metal-insulator-metal stack (amorphous HfO2, TiN(001) electrodes, O excess of 5.2 atoms/nm²), Hf atom (bonded to 6 O at 2.00 to 2.31 Å and 1 F at 2.08 Å; bonded to the added F; 3.2 Å into the amorphous HfO2 from the electrode's outer plane) at interstitial F (2.5 Å into the amorphous HfO2 from the electrode's outer plane) in a stack; r2SCAN ΔSCF (remark: atoms' shifts narrowly missed their lab check; one small model of the interface; the stack has a lower, rebuilt form; includes a wider rearrangement of the stack; atoms move off their sites; the oxide's binding energies are probably too high); ΔBE (Hf 4f, Fermi-referenced solid minus vacuum-referenced HfF4 gas) -8.90 eV